DFT results

Si-terminated fluorite CoSi2(111) / about 5 Å of melt-quenched TaN / Si-terminated fluorite CoSi2(111) junction, mean of 3 small samples, listed from the bottom up, close-packed rows parallel, the two leads aligned by r2SCAN (remark: this method missed its lab check; a learned potential made the glass; the film has reacted with the leads) => W_sep (rigid) at the weakest rigid cut 3.47 J/m^2, relaxed W_sep, weakest rigid-cut plane 2.80 J/m^2